Calculations on Ag3Cs4LiTe8Ti2 (#5) with PET-MAD-S 1.6 (machine-learned potential) yield a VRH shear modulus G of 9.27 GPa, a Hill Young's modulus EH of 23.76 GPa, a highest Gamma-point phonon wavenumber of the calculated cell of 338.3 cm^-1, a Cs2Li2TiTe4–Cs2Ag2TiTe4 mixing energy (C222 endmembers as reference) of -2.723 meV atom⁻¹, a polycrystalline Poisson's ratio ν (Hill average) of 0.282 and a polycrystalline longitudinal sound velocity of 2.459 km/s.